First-principles data

| crystal | symmetry | system | functional | remark | result |
|---|---|---|---|---|---|
| OsAl | Pm-3m | K on Os's site | r²SCAN | - | K Bader charge 0.46 e; K site moment, m(K) 0 μB; V_rel 13.7 Å^3; shortest K-Al interatomic distance 2.79 Å; shortest K-Os interatomic distance 3.03 Å |
| Ti2AlC | P6_3/mmc, no. 194 | vacancy-assisted K migration, Al-site substitutional–vacancy pair, vacancy also on the Al site | r²SCAN | a structure wasn't relaxed in its final electronic state | QTAIM charge of K in the ground-state configuration 0.45 e; magnetic moment of K in the lowest-energy state 0 μB; relaxation volume in the lowest-energy state 11.2 Å^3; shortest K–Ti interatomic distance in the most stable configuration 2.82 Å; shortest K–Al interatomic distance in the most stable configuration 3.18 Å |